Simulation summary

We ran r²SCAN+rVV10 on the band of the antisymmetric C-H stretch of CH3 bonded to N (the higher in wavenumber of 2 such; 2 modes per cell) at the reacting site after the step O-Mo(NMe2)3* → O-MoH(NMe2)2* + MeN=CH2 (earlier: Mo(NMe2)4 binds at O-H and loses NMe2 as HNMe2) on α-cristobalite SiO2(101) with 4.9 single silanols per nm² (1.6 nm² cell) (remark: not checked against measurements; the product may have lower forms) and found that its out-of-plane IR intensity per cell is 2.3 km/mol.

We ran r²SCAN+rVV10 on the band of the Si-H stretch of SiH bonded to Ge and two Si (one mode per cell) at the reacting site after the step GeH3* → GeH* + H2(g) (at two bonded surface atoms (Ge-GeH3 and Ge-H)) on otherwise H-covered Si(110) (1.3 nm² cell) (remark: not checked against measurements; the product may have lower forms) and found that its out-of-plane IR intensity per cell is 3.8 km/mol.

We ran DFT-PBEsol on the band of the C-C stretch of CH2 bonded to C and Ru (mixed with the C-C stretch of CH3 bonded to C; the lower in wavenumber of 2 such; one mode per cell) at the reacting site after the step Ru(dmbd)(CO)3 → Ru(dmbd)(CO)2* + CO (dmbd = 2,3-dimethylbutadiene) on β-Si3N4(0001) with 6.0 NH2/nm² and 6.0 NH/nm² (A_cell = 1.5 nm²) (remark: not checked against measurements; the product may have lower forms) and found that its out-of-plane IR intensity per cell is 0.0 km/mol.

When the band of the antisymmetric C-H stretch of CH2 bonded to C and three Mo (one mode per cell) at the reacting site before the step Et* + H* → C2H6 (earlier: C2H6 dissociates at a bond to H) on bare Mo(110) (1.1 nm² cell) is calculated with rev-vdW-DF2 (remark: not checked against measurements), the out-of-plane IR intensity per cell is 0.0 km/mol.

We ran r²SCAN+rVV10 on the band of the skeletal bend at N bonded to two C, Ru and Ta (mixed with the skeletal bend at Ta bonded to four N and three Ru; the lower in wavenumber of 2 such; 3 modes per cell) at the reacting site after the step Ta(NMe2)5 → Ta(NMe2)4* + NMe2* on bare Ru(0001) (1.0 nm² cell) (remark: not checked against measurements; the product may have lower forms) and found that its out-of-plane IR intensity per cell is 5.1 km/mol.

When the band of the Al-O stretch of OH bonded to Al and In (mixed with the Al-O stretch of OH bonded to Al and Zn; one mode per cell) at the reacting site after the step O-AlCl2* + H2O → O-AlCl(OH)* + HCl (earlier: AlCl3 monomer binds at O-H and loses Cl as HCl) on InGaZnO4 (amorphous, surface OH: 6.9 nm⁻²) (A_cell = 1.2 nm²) is calculated with r²SCAN+rVV10 (remark: not checked against measurements; one small patch, and a learned potential made the glass; noisy force constants; the product may have lower forms), the out-of-plane IR intensity per cell is 0.0 km/mol.

We ran DFT-PBEsol on the band of the antisymmetric N-C stretch of CH3 bonded to N (mixed with the rock of CH3 bonded to N; the lower in wavenumber of 2 such; one mode per cell) at the reacting site after the step Hf(NMe2)4 → Hf(NMe2)3* + NMe2* on p(2×2) asymmetric-dimer phase of bare Ge(100) (A_cell = 1.3 nm²) (remark: not checked against measurements; another conformer than in r2SCAN+rVV10; the product may have lower forms) and found that its out-of-plane IR intensity per cell is 0.2 km/mol.

When the band of the umbrella of CH3 bonded to Si (3 modes per cell) at the reacting site after the step O-H* + SiMe3(NMe2) → O-SiMe3* + HNMe2 on hydroxylated h-La2O3(0001) (10.0 OH nm⁻²) (A_cell = 1.2 nm²) is calculated with DFT-PBEsol (remark: not checked against measurements; one of several forms of this termination; the product may have lower forms; rough, from few k-points), the IIR per cell (in-plane, x + y) is 100 km/mol.